* C5H9NO (P2_1/c): r²SCAN+rVV10 nearest neighbours (C–H) 1.09 Å, nearest neighbours (C–O) 1.23 Å, nearest neighbours (C–N) 1.35 Å
* AgMg8Zn2 (C2/m): r2SCAN meta-GGA reflectance (450 nm) 84 %, reflectance (550 nm) 84 %, reflectance (633 nm) 83 %, reflectance (650 nm) 83 %
* BrClRb2 (R-3m): HSE06 hybrid DFT theoretical band gap 5.71 eV
* Hf2InSb3 (P-4m2): r2SCAN meta-GGA interband ε2 (0.5 eV) 36, interband ε2 (0.75 eV) 29, interband ε2 (1 eV) 22, interband ε2 (1.25 eV) 16, interband ε2 (1.5 eV) 13, interband ε2 (2 eV) 13